First-principles data

Calculations on a B–H defect pair (B_C–H_i) in 4H-SiC (quasi-cubic C site, spin moment 1 μB in charge state -1 and 0 μB in charge state -2) with HSE (remark: one charge is never the lowest (negative U); the pair isn't bound at some charges) yield a (−/2−) charge transition level above the VBM of 2.30 eV and a (−/2−) charge transition level below the CBM of 0.84 eV. Calculations on the reaction N-H* + N-Zr(NMe2)3* → (N)2Zr(NMe2)2* + HNMe2 (later ligand exchange; following N-H* + Zr(NMe2)4 → N-Zr(NMe2)3* + HNMe2; the grafted Zr is bonded to one NH and one NH2 of the surface) on β-Si3N4(0001) surface with 6.0 NH2/nm² and 6.0 NH/nm² (1.50 nm² surface cell) with r2SCAN+rVV10 yield a ΔZPE‡ of -0.13 eV.